1. NaCd4As3 (R-3m), (11-20) surface, 4.4 Å film: PBEsol ionization energy 4.47 eV
2. RbLiZnO2 (I-4m2), (100) surface, 3.5 Å film: PBEsol ionization energy 4.04 eV
3. TiS$_{2}$I$_{2}$ (No. 2), freestanding sheet, 2-layer stack: HISS ionization energy 6.70 eV
4. NaTbS2 (R-3m), (11-20) surface, 7.9 Å film: PBEsol ionization energy 3.91 eV
5. Ti$_{2}$GeO$_{6}$(001) surface (No. 136), 4.4 Å thick film: HSE06 ionization energy 6.03 eV
6. Rb2YScS4 (P-3m1), (11-20) surface, 5.9 Å film: PBEsol ionization energy 4.11 eV
7. SrCu$_{2}$Se$_{2}$(11-20) surface (No. 164), 10.3 Å thick film: HSE06 ionization energy 4.31 eV
8. SrO2 (C2/c), (010) surface, 5.7 Å film: HSE06 ionization energy 3.52 eV
9. NiAs-type barium oxide(11-20) surface, 15.0 Å thick film: HSE06 ionization energy 2.73 eV; vs experiment: BaO (Fm-3m): ionisation energy 5 eV (photoemission threshold)
10. Cu$_{2}$HfSe$_{2}$Te(110) surface (No. 12), 3.8 Å thick film: r²SCAN+rVV10 ionization energy 5.58 eV
11. orthorhombic silicon diarsenide (No. 55), freestanding sheet, 3-layer stack: HSE06+D3 ionization energy 5.52 eV
12. ordered Mg$_{0.25}$Zn$_{0.75}$S$_{0.25}$Se$_{0.75}$(010) surface (No. 8), 10.0 Å thick film: LDA ionization energy 6.16 eV